| compound | space group | system | method | result | experiment |
|---|---|---|---|---|---|
| tetragonal strontium hafnate | #140 | - | PBEsol | lattice constant a 5.708 Å; lattice constant c 8.250 Å; density 7.763 g/cm³; mean distance to the nearest neighbour 2.170 Å; shortest distance between two atoms 2.063 Å | SrHfO3 (orthorhombic perovskite, Pnma): density = 7.6 g/cm³ |
| Zn2SeTe | P-4m2 | Sb substituting for Te, 1 in 8 | PBEsol | lattice constant a 4.137 Å; lattice constant c 5.859 Å; mean distance from the doped site to its 4 nearest neighbours 2.553 Å; change in volume per atom -0.176 % | - |
| PbSe₂Sn | #166 | - | LDA | lattice constant a 4.223 Å; lattice constant c 20.71 Å | - |
| HfSSe | R3m | - | PBE | lattice constant a 7.500 Å; lattice constant c 18.29 Å | - |